Simulation summary

When the reaction HfCp(NMe2)3 → Hf(C5H5)(NMe2)2* + NMe2* (HfCp(NMe2)3 = (cyclopentadienyl)tris(dimethylamido)hafnium) at a full inhibitor layer of N,N-dimethylaniline (bound by PhNMe2 → C8H10N* + ½ H2; 2.0 per nm²) on pristine W(110) (1.48 nm² supercell) is calculated with rev-vdW-DF2//r2SCAN+rVV10 (remark: not checked against measurements; from a constrained structure, not a true saddle), the transition-state energy (relative to the separated reactants) is 5.84 eV, the activation barrier (from the adsorbed state) is 6.66 eV and the shift of the transition-state energy by the inhibitor (inhibited less uninhibited surface, each at its best site) is 8.22 eV.
We ran rev-vdW-DF2//r2SCAN+rVV10 on the reaction O-[C3H9Si]* + Ru(EtCp)2 → O-Ru(EtCp)* + [C3H9Si]EtCp (Ru(EtCp)2 = bis(ethylcyclopentadienyl)ruthenium) at a full inhibitor layer of (dimethylamino)trimethylsilane (bound by SiMe3(NMe2) + H* → SiC3H9* + C2H7N; 2.7 per nm²) on amorphous Al2O3 with 7.2 OH per nm² (1.11 nm² cell) (remark: not checked against measurements; a higher saddle may lie on the way; from a constrained structure, not a true saddle; one patch of a glass that a learned potential made; the slab has a lower form) and found that its transition-state energy (relative to the separated reactants) is 3.58 eV and its activation barrier (from the adsorbed state) is 4.28 eV.
When the reaction O-H* + Ru(EtCp)2 → O-Ru(EtCp)* + EtCpH (Ru(EtCp)2 = bis(ethylcyclopentadienyl)ruthenium) at a full inhibitor layer of butanoic acid (bound by nPrCOOH + OH* → C4H7O2* + H2O; 0.7 per nm²) on amorphous SiO2 with a methylated surface, used as a model of SiOCH, having 2.8 Si-CH3 and 1.4 OH per square nanometer (1.45 nm² supercell) is calculated with rev-vdW-DF2//r2SCAN+rVV10 (remark: not checked against measurements; one patch of a glass that a learned potential made; the slab may have a lower form), the transition-state energy (relative to the separated reactants) is 1.79 eV, the activation barrier (from the adsorbed state) is 2.40 eV, the shift of the transition-state energy by the inhibitor (inhibited less uninhibited surface, each at its best site) is 0.58 eV, the reaction energy (from the separated reactants to the adsorbed products) is 1.03 eV and the reaction energy (from the separated reactants to the separated products) is 2.51 eV.
When the reaction HfCp(NMe2)3 → Hf(C5H5)(NMe2)2* + NMe2* (HfCp(NMe2)3 = (cyclopentadienyl)tris(dimethylamido)hafnium) at a full inhibitor layer of isopropanol (bound by iPrOH → C3H7O* + ½ H2; 3.8 per nm²) on pristine Ru(0001) (1.57 nm² supercell) is calculated with optB88-vdW//r2SCAN+rVV10 (remark: not checked against measurements; from a constrained structure, not a true saddle; the inhibitors move aside, over an unknown barrier), the transition-state energy (relative to the separated reactants) is 1.99 eV, the activation barrier (from the adsorbed state) is 2.81 eV and the shift of the transition-state energy by the inhibitor (inhibited less uninhibited surface, each at its best site) is 3.69 eV.
When the reaction Mo(CO)6 → Mo(CO)5* + CO at a full inhibitor layer of butanoic acid (bound by nPrCOOH + NH2* → C4H7O2* + NH3; 4.3 per nm²), less one molecule per cell, on amorphous Si3N4 with 4.3 NH2 and 4.3 NH per nm² (1.16 nm² cell) is calculated with HSE06-D3(BJ)//r2SCAN+rVV10 (remark: not checked against measurements; an unconfirmed saddle; its edge-sharing tetrahedra may be unusually reactive; one patch of a glass that a learned potential made; the slab has a lower form), the transition-state energy (relative to the separated reactants) is 1.13 eV, the activation barrier (from the adsorbed state) is 1.79 eV and the shift of the transition-state energy by the inhibitor (inhibited less uninhibited surface, each at its best site) is 0.64 eV.
When the reaction [C4H9O3P]H* + Hf(OtBu)4 → [C4H9O3P]Hf(OtBu)3* + tBuOH (Hf(OtBu)4 = tetrakis(tert-butoxo)hafnium) at a full inhibitor layer of butylphosphonic acid (bound by BuPO3H2 + OH* → PC4H10O3* + H2O; 3.3 per nm²), less one molecule per cell, on amorphous HfO2 with 6.7 OH per nm² (1.19 nm² cell) is calculated with rev-vdW-DF2//r2SCAN+rVV10 (remark: not checked against measurements; one patch of a glass that a learned potential made), the transition-state energy (relative to the separated reactants) is -0.18 eV.
When the reaction Zr-O + H2 → Zr-H + H-O of one molecule with one Zr-O bond in amorphous ZrO2 (mean over 3 typical bonds) is calculated with rev-vdW-DF2 on r2SCAN+rVV10 geometries (remark: barely checked against measurements; a learned potential made the glass; probably about 0.2 eV too low, to judge by coupled cluster on molecules; the search is unsure in glasses with a metal; at some sites the attacked bond doesn't fully break), the transition-state energy (relative to the free gas and the empty glass) is 2.27 eV.
We ran PBE0-D3(BJ) on r2SCAN+rVV10 geometries on the reaction Ti-O + H2 → Ti-H + H-O of one molecule with one Ti-O bond in a-TiO2 (single 1.87 Å bond picked for low TS energy, attacked Ti 5-fold coordinated by O, leaving O 3-fold coordinated by Ti with its other bonds at 101° and 124° to this one) (remark: barely checked against measurements; a learned potential made the glass; other bonds change too; probably about 0.2 eV too low, to judge by coupled cluster on molecules; the search is unsure in glasses with a metal; reducing the cations instead may be far more favourable; the attacked bond doesn't fully break) and found that its transition-state energy (relative to the free gas and the empty glass) is 1.09 eV.